Crystal & Symmetry & Case & Method & Remark & Result \\
\hline
ordered BaZn0.5Cd0.5 & Imm2 & - & PET-OMat-S (machine-learned potential) & - & shear modulus (Hill average) 7.96 GPa; Young's modulus (Hill average) 20.81 GPa; Poisson's ratio (Hill average) 0.307; longitudinal speed of sound in a polycrystal 2.330 km/s; transverse speed of sound in a polycrystal 1.229 km/s; elastic Debye temperature 124.3 K \\
TiBa2O2S2 & P21/m & - & MACE-MPA-0 (machine-learned potential) & - & shear modulus (Hill average) 12.27 GPa; Young's modulus (Hill average) 32.95 GPa; Poisson's ratio (Hill average) 0.342; longitudinal speed of sound in a polycrystal 3.544 km/s; transverse speed of sound in a polycrystal 1.736 km/s; elastic Debye temperature 200.2 K \\
ScNaO2 & P63/mmc & - & DFT-PBEsol & - & shear modulus (Hill average) 65.53 GPa; Young's modulus (Hill average) 164.1 GPa; elastic constant C11 274.2 GPa; elastic constant C12 69.31 GPa; elastic constant C13 33.84 GPa \\
TaZr4Ge3 & I4/mcm & - & PET-OMat-S (machine-learned potential) & - & shear modulus (Hill average) 49.45 GPa; Young's modulus (Hill average) 131.8 GPa; elastic constant C11 239.8 GPa; elastic constant C12 96.91 GPa; elastic constant C13 77.42 GPa; elastic constant C33 203.8 GPa \\
AlMo3 & Fm-3m & - & EAM (force field) & - & shear modulus (Hill average) 75.12 GPa; Young's modulus (Hill average) 196.7 GPa; elastic constant C11 271.9 GPa; elastic constant C12 121.9 GPa; elastic constant C44 75.20 GPa; Poisson's ratio (Hill average) 0.309 \\
Zr5W2 & R-3m & - & PET-MAD-S 1.6 (machine-learned potential) & doubtful: the cells may differ in a second way, such as a distortion that only some of them made, so their differences needn't come from the stated change & shear modulus (Hill average) 21.12 GPa; Young's modulus (Hill average) 59.22 GPa; elastic constant C11 142.7 GPa; elastic constant C12 83.15 GPa; elastic constant C13 64.59 GPa; elastic constant C33 197.0 GPa \\
TePCl & P3m1 & keeping the TeAsCl lattice & PBEsol+D3 & - & shear modulus (Hill average) 20.91 GPa; Young's modulus (Hill average) 50.32 GPa; elastic constant C11 84.06 GPa; elastic constant C12 16.04 GPa; elastic constant C13 15.01 GPa \\
ZnHg3STe3 & R3m & - & Stillinger-Weber (force field) & - & shear modulus (Hill average) 16.84 GPa; Young's modulus (Hill average) 45.36 GPa; elastic constant C11 74.33 GPa; elastic constant C12 38.70 GPa; elastic constant C13 35.46 GPa; elastic constant C33 75.82 GPa \\
GaInAu2Te4 & I-42m & keeping the Ag2InGaTe4 lattice & DFT-PBEsol & - & shear modulus (Hill average) 16.66 GPa; Young's modulus (Hill average) 44.95 GPa; elastic constant C11 62.18 GPa; elastic constant C12 43.02 GPa; elastic constant C13 43.02 GPa; elastic constant C33 64.98 GPa \\
Rh2Co2PtAl5 & C2/m & - & PET-OMat-S (machine-learned potential) & - & shear modulus (Hill average) 57.77 GPa; Young's modulus (Hill average) 156.5 GPa; Poisson's ratio (Hill average) 0.354; longitudinal speed of sound in a polycrystal 5.559 km/s; transverse speed of sound in a polycrystal 2.640 km/s; elastic Debye temperature 375.1 K \\
SiSn & Pnnm & - & DFT-PBEsol & - & shear modulus (Hill average) 38.56 GPa; Young's modulus (Hill average) 95.96 GPa; Poisson's ratio (Hill average) 0.244; Vickers hardness (empirical estimate) 5.822 GPa; longitudinal speed of sound in a polycrystal 5.000 km/s \\
FeCoSi & P63/mmc & - & DFT-r2SCAN & doubtful & shear modulus (Hill average) 63.06 GPa; Young's modulus (Hill average) 171.5 GPa; elastic constant C11 352.7 GPa; elastic constant C12 167.4 GPa; elastic constant C13 111.2 GPa; elastic constant C33 357.9 GPa \\